At the DD-RSH-CAM level, a Ta interstitial (Taᵢ) in ordered Hf₀.₅Zr₀.₅O₂ [P-1] (an ordered alloy) shows a d_min(Ta–O), q = -1 of 2.08 Å. According to DD-RSH-CAM, a Ta interstitial (Taᵢ) in C-type Dy₂O₃ (remark: this charge state isn't settled) has a d_min(Ta–O), q = -3 of 2.25 Å. According to DD-RSH-CAM, interstitial Ta in MgAl2O4 spinel [Fd-3m] has a d_min(Ta–O), q = -1 of 1.87 Å, a d_min(Ta–O), q = -2 of 1.99 Å and a d_min(Ta–O), q = -3 of 2.20 Å.